Q: What does B3LYP-D4/C-PCM give for the first transition state in the aqueous cleavage of the Si-N bond of Si(OH)3-NHSiH3 (a cluster model of silicon nitride) by acid hydrolysis with H3O⁺ (3 further explicit waters, etchant at 1 mol/L, associative path; at this point: Si-O forms)?
A: The silicon–nitrogen separation along the bond to the leaving group is 1.875 Å, the magnitude of the imaginary frequency ν‡ is 125 cm-1, the forming Si–O bond distance is 2.349 Å and the ∠(incoming group···central atom–leaving group) is 175 deg.

Q: What does r2SCAN+rVV10 give for the reaction Al-O + H2S → Al-SH + H-O of one molecule with one Al-O bond in Al2O3 (amorphous) (reactant state with the molecule at one representative scissile bond (1.75 Å), target Al centre bound to 4 O, leaving-group O bound to 3 Al at 123° and 132° to the scissile bond) (remark: a learned potential made the glass; other bonds change too)?
A: The partial charge of the attacked aluminum from Bader analysis is 2.48 e, the partial charge (Bader) on the leaving O is -1.67 e, the net Bader charge on the reacting molecule's S is -0.18 e and the q_Bader(transferred H) is 0.12 e.